DFT results

Within DFT-HSE06, Zn-site Mn in ZnO (charge +2, spin 3/2, about Cs symmetry, nucleus: Zn with 4 O at 1.93 to 2.13 Å, 3.32 Å from the atom with the most spin, mean of 2 alike) (remark: the isotropic part lacks core polarization) is found to have an isotropic part of the zinc-67 hyperfine coupling of 2.15 MHz and a b(⁶⁷Zn) (hyperfine convention A∥ = a + 2b) of 0.20 MHz.

Ir on Ga's site in InGaZnO4 in P2/m (Ga and Zn ordered in rows, charge +3, spin 1/2, about Cs symmetry, nucleus: Zn with 4 O at 1.92 to 2.22 Å, 3.46 Å from the atom with the most spin, mean of 2 alike) was studied in PBEsol on HSE06 geometries (remark: the isotropic part lacks core polarization), where its isotropic part of the zinc-67 hyperfine coupling equals -1.05 MHz and its b(⁶⁷Zn) (hyperfine convention A∥ = a + 2b) equals 0.10 MHz.